DFT results

With DFT (r2SCAN), we obtain for the (010) facet of V5Te8 (C2/m) a WF of 5.01 eV.

With DFT (r2SCAN), we obtain for the (001) facet of YZrSn (I4/mmm) a WF of 2.73 eV.

Calculations on the (110) facet of Fe2VSi (Fm-3m) with DFT (r2SCAN) yield a WF of 4.63 eV.

Calculations on the (041) surface of Fe5Pt (Cmmm) with DFT (r2SCAN) yield a WF of 4.13 eV.

Calculations on the (10-14) facet of Fe2Co3Ge (P-3m1) with DFT (r2SCAN) yield a WF of 4.79 eV.

With DFT (r2SCAN), we obtain for the (10-14) facet of rhombohedral Ni3C (no spin) a WF of 4.72 eV.

Calculations on the (211) facet of Nb3Ga2 (P4/mbm) with DFT (r2SCAN) yield a WF of 4.35 eV.

With r²SCAN+rVV10, we obtain for the (0001) facet of Sb2AsTe (P-3m1) a WF of 4.12 eV.

Calculations on the (331) facet of fcc Co with DFT (r2SCAN) yield a WF of 4.62 eV. In experiments on Co (fcc, Fm-3m), the work function is 5 eV.

With r²SCAN+rVV10, we obtain for the (001) facet of SrPdPtAs2 (P2_1/c) a WF of 4.04 eV.

With DFT (r2SCAN), we obtain for the (112) facet of SrMg2Au4 (I4/mmm) a WF of 3.56 eV.

With DFT (r2SCAN), we obtain for the (110) facet of FeCo2B (Pnma) a WF of 4.87 eV.

With DFT (r2SCAN), we obtain for the (100) facet of Y3Au4Ga7 (Immm) a WF of 4.17 eV.

Calculations on the (100) facet of CsSn6Te8 (Immm) with r²SCAN+rVV10 yield a WF of 3.07 eV.

Calculations on the (111) facet of ZrAu (Cmcm) with r²SCAN+rVV10 yield a WF of 4.03 eV.

Calculations on the (11-20) facet of Hf5ZnSb3 (P6_3/mcm) with r²SCAN+rVV10 yield a WF of 3.83 eV.